Simulation summary

With DFT (LDA), we obtain for the (010) surface of MgCdSeTe (Cc) (13.2 Å film) a CBM depth below vacuum of 4.18 eV. With MACE-MPA-0+D3(BJ) (machine-learned potential), we obtain for a neutral Se-site vacancy (VSe) (site 1 of 3) in monoclinic ordered Hf0.8Zr0.2Se2 (C2/m) (45-atom host supercell, chemical potentials taken from the elemental phases) an energy of formation of 2.55 eV. Calculations on a substitutional As impurity at the Sb site (AsSb) (site 3 of 7) in triclinic indium gallium aluminum antimonide (In2Ga2Al3Sb7) (P1) (sublattice concentration 1/14) with r2SCAN50 yield a theoretical largest E_g near the Fermi energy of 3.051 eV and a theoretical E_gap (HOMO-LUMO) of 3.051 eV. With DFT-HSE06, we obtain for a neutral Ta-site vacancy (VTa) (11-fold site) in a sheet of tantalum telluride (Ta2Te3) (supercell of 30 atoms) (remark: doubtful) a work function of 4.79 eV. Calculations on a neutral Se vacancy (site 4 of 5) in Be2Zn3Se5 (R3m) (40-atom cell, from the pure elements) with DFT-PBEsol yield an energy of formation of 5.00 eV. With DFT-r2SCAN, we obtain for Cu4CdHgSi2O8 (Pm) a ρ of 6.518 g cm⁻³, a mean NN distance of 1.802 Å, a cell parameter a of 5.232 Å, a unit cell dimension b of 6.467 Å, a unit-cell edge length c of 5.658 Å and a β (conventional cell) of 90.61 °. With PET-MAD-S 1.6 (machine-learned potential), we obtain for Ba2Mg2Au2Si3Ge (C2) an E_form of -0.53 eV atom⁻¹. With DFT-HSE06, we obtain for an orthorhombic intermetallic SrLa5Au6(100) slab (Cmmm) (7.9 Å thick layer) (remark: doubtful: it includes the strain energy of another functional's geometry) a surface energy γ of 0.73 J/m2. With DFT (LDA), we obtain for a substitutional Pb impurity at the Sn site (PbSn) in trigonal palladium gold tin antimonide (Pd2AuSnSb) (P3m1) (sublattice concentration 1/6) a mean density of states in a window of roughly ±0.4 eV centred on E_F of 0.409 states/eV per atom. Calculations on an orthorhombic intermetallic IrAl3(001) slab (Cmcm) (12.7 Å thick layer) with DFT-HSE06 yield a work function of 4.32 eV. With DFT-r2SCAN, we obtain for F substituting for O (site 1 of 4) in MgHfTi2O7 (C2) (1 in 21) a total magnetic moment per cell of 1 μ_B and a largest local magnetic moment (spin contribution) of 0.477 μ_B. Calculations on Ga substituting for Sn in Sr4SnO6 (R-3c) (1 in 4) with DFT-HSE06 yield a substitution energy E_sub of 2.13 eV. With HSE12s, we obtain for a (0001)-oriented slab of intermetallic TaRh3 (around 11 angstroms thick, outermost rhodium swapped out for cobalt) a work function of 4.48 eV. Calculations on the (010) surface of Pb2HgS2I2 (C2/m) (8.9 Å film) with DFT-r2SCAN yield a theoretical bandgap of 2.50 eV. With rev-vdW-DF2, we obtain for the (11-20) surface of AgCl (R3m) (8.4 Å film) a theoretical bandgap of 1.77 eV. Measurements on bulk AgCl (face-centred cubic, Fm-3m) find a band gap of 3.3 eV. With DFT-PBEsol, we obtain for Lu substituting for Sc in ScCu6Si2 (P4/mmm) (1 in 4) a mean density of states in a window of roughly ±0.4 eV centred on E_F of 0.341 states/eV per atom. Calculations on monoclinic SnSi2Ge3 (C2/m) with DFT-PBEsol yield a Debye characteristic temperature from elastic data of 351.6 K. With DFT-PBEsol, we obtain for a (11-20)-oriented surface of rhombohedral lanthanum bismuth sulfide (La2BiS) (R-3m) (10.9 Å thick layer) a work function of 3.17 eV. With DFT-PBEsol, we obtain for tetragonal intermetallic PtHg (P4/mmm) a mean density of states in a window of roughly ±0.2 eV centred on E_F of 0.266 states/eV per atom and an avg. Fermi velocity v_F of 10.53 10⁵ m/s. With HSEsol, we obtain for a neutral C-site vacancy (VC) (next to 6 Nb) in trigonal HfNbCN (P3m1) (supercell of 32 atoms) a mean density of states in a window of roughly ±0.4 eV centred on E_F of 0.295 states/eV per atom. With DFT-r2SCAN, we obtain for a neutral Cu-site vacancy (VCu) in hexagonal intermetallic ScCuIn (P6_3/mmc) (36-atom host supercell, chemical potentials taken from the elemental phases) an energy of formation of 1.03 eV. Calculations on the (110) surface of BaSr4Zn (P4/mmm) (8.5 Å film) with DFT-PBEsol yield a work function of 2.58 eV. With PBEsol+SOC, we obtain for tetragonal intermetallic TiAgAuGa (P4/nmm) a total magnetic moment per atom of 0.23 μB/atom. With MACE-MPA-0 (machine-learned potential), we obtain for a (100)-oriented surface of orthorhombic iridium boride (IrB) (Cmcm) (4.0 Å thick layer) a surface energy γ of 2.28 J/m2. Calculations on an isolated sheet of monoclinic hafnium zirconium tantalum sulfide (HfZrTaS6) (Cm) (2 layers thick) with DFT (LDA) yield a work function of 5.51 eV. With DFT-PBEsol, we obtain for the (010) surface of Ag5Cu (Cm) (5.6 Å film) (remark: doubtful) a mean density of states in a window of roughly ±0.2 eV centred on E_F of 0.364 states/eV per atom. Calculations on VTaC2 (C2/m) with DFT-PBEsol yield a mean density of states in a window of roughly ±0.4 eV centred on E_F of 0.441 states/eV per atom, a modulus of rigidity (Hill average) of 216.1 GPa, a Young's modulus (Voigt–Reuss–Hill average) of 530.2 GPa, a Poisson's ratio from the Hill-averaged bulk and shear moduli of 0.227, an aggregate compressional wave velocity V_P of 7.559 km s⁻¹ and a transverse sound velocity v_t of the polycrystalline aggregate of 4.493 km s⁻¹. With DFT-PBEsol, we obtain for a substitutional Ag impurity at the Mg site (AgMg) (site 2 of 2) in rhombohedral ordered Mg0.4Zn0.6S0.2Se0.8 (R3m) (sublattice concentration 1/8) (remark: doubtful: the moment doesn't fit the electron count, so bands are partly filled on this k-mesh) a total magnetic moment per cell of 0.556 μ_B and a largest local magnetic moment (spin contribution) of 0.096 μ_B. Calculations on a (110)-oriented surface of cubic francium thallium rhodium fluoride (Fr2TlRhF6) (Fm-3m) (6.5 Å thick layer) with DFT-HSE06 yield a theoretical bandgap of 4.10 eV. Calculations on a tetragonal intermetallic HfZr4Ag(110) slab (P4/mmm) (6.6 Å thick layer) with DFT-HSE06 yield a work function of 3.76 eV. With DFT-r2SCAN, we obtain for a substitutional Nb impurity at the vanadium site (Nb_{V}) in hexagonal vanadium chromium boride (V2CrB6) (P6/mmm) (sublattice concentration 1/12) a mean density of states in a window of roughly ±0.4 eV centred on E_F of 0.373 states/eV per atom, a spin polarisation of the electronic states near the Fermi level of 1.48 %, a total magnetic moment per cell of 9.616 μ_B and a largest local magnetic moment (spin contribution) of 1.977 μ_B. Calculations on a tetragonal intermetallic RhPd2Cu5(100) slab (I4/mmm) (7.6 Å thick layer) with DFT-HSE06 yield a theoretical bandgap of 0.00 eV.